First-principles data

| compound | symmetry | case | theory | remark | result |
|---|---|---|---|---|---|
| BaTiO3 (barium metatitanate) | P4mm, tetragonal | tetragonal perovskite, uniaxial tension along [111], other stresses relaxed | r2SCAN | in r2SCAN the structure is unstable, or nearly so, even before it's strained | volume change at 1% tensile strain 0.8 %; volume change at 1.38% tensile strain 1.1 %; volume change at 1.75% tensile strain 1.4 %; volume change at 2.5% tensile strain 2.0 %; volume change at 5% tensile strain 4.2 %; volume change at 7.5% tensile strain 6.4 % |
| BAs (boron monoarsenide) | F-43m, cubic | relaxed shear on the (111) plane in the [11-2] direction at a fixed hydrostatic pressure of −2 GPa, stress and strain measured from equilibrium at that pressure | r2SCAN | - | change in volume when sheared to 21% strain -0.1 %; change in volume when sheared to 24.5% strain -0.2 %; change in volume when sheared to 28% strain -0.6 %; change in volume when sheared to 31.5% strain -0.8 %; change in volume when sheared to 35% strain -1.2 %; change in volume when sheared to 38.5% strain -1.3 % |